Calculated properties

[LDA + Landauer transport] Mn at the Σ9 (221)[1-10] symmetric tilt grain boundary in fcc Rh, substituting for Rh, 2.31 solute atoms per nm² (remark: the same calculation in r2SCAN missed its lab check on pure metals' clean boundaries; what a magnetic solute adds depends strongly on the functional; may not be converged): specific resistance added to the clean boundary's = 0.059 fΩ m², specific resistance = 0.465 fΩ m², mean electron reflection probability = 51.1 %, Landauer conductance per area = 1.099 ×10¹⁵ S/m²
[LDA + Landauer transport] Co-doped Σ5 (310)[001] symmetric tilt grain boundary in fcc Ir, solute in place of Ir, solute density per area 1.07 nm⁻² (remark: the same calculation in r2SCAN missed its lab check on pure metals' clean boundaries; the solute hardly binds there; the solute's site lies off the boundary plane; what a magnetic solute adds depends strongly on the functional; the functionals differ on the solute's moment; may not be converged): specific resistance added to the clean boundary's = 0.001 fΩ m², specific resistance = 0.778 fΩ m², mean electron reflection probability = 61.6 %, Landauer conductance per area = 0.7926 ×10¹⁵ S/m²
[PBEsol + Landauer transport] Ru at the Σ19 (331) symmetric tilt grain boundary about [1-10] in fcc Cu, solute in place of Cu, solute density per area 3.59 nm⁻² (remark: the same calculation in r2SCAN missed its lab check on pure metals' clean boundaries; may not be converged): specific resistance added to the clean boundary's = 0.271 fΩ m², specific resistance = 0.523 fΩ m², mean electron reflection probability = 37.7 %, Landauer conductance per area = 0.7213 ×10¹⁵ S/m²
[PBEsol + Landauer transport] H at the Σ5 (310)[001] symmetric tilt grain boundary in bcc W, interstitial, 6.3 solute atoms per nm² (remark: the same calculation in r2SCAN missed its lab check on pure metals' clean boundaries; the functionals differ widely on the added resistance; may not be converged): specific resistance added to the clean boundary's = 0.1 fΩ m², specific resistance = 1.13 fΩ m², mean electron reflection probability = 51.8 %, Landauer conductance per area = 0.4584 ×10¹⁵ S/m²